Hf2Fe3Si (P63/mmc) by r²SCAN+rVV10 => maximum atomic magnetic moment μ_max 2.06 Bohr magnetons, magnetisation μ0M 0.61 T, magnitude of the spin polarization at the Fermi level 13 %, energy by which FM order is favored over the best competing order 10 meV per magnetic atom